DFT results

Crystal, Space group, Case, Functional, Result
Ca₂PtNi₃, R3̄m, "neutral nitrogen at an interstitial site, supercell of 24 atoms", GGA-PBEsol, average DOS within approximately ±0.4 eV of the Fermi level 0.655 states/eV per atom
In₂AlAs₃, P3̄m1, "(101̄0) surface, 16.9 Å thick film", GGA-PBEsol, average DOS within approximately ±0.2 eV of the Fermi level 0.405 states/eV per atom